DFT results

| formula | system | theory | mean distance to the nearest neighbour [Å] | shortest distance from Al to its first shell of neighbours [Å] | longest distance from Al to its first shell of neighbours [Å] |
|---|---|---|---|---|---|
| chalcopyrite CuAlTe2 | +2.4% uniaxial strain along [110], other dimensions held | PBE | 2.631 | 2.674 | 2.689 |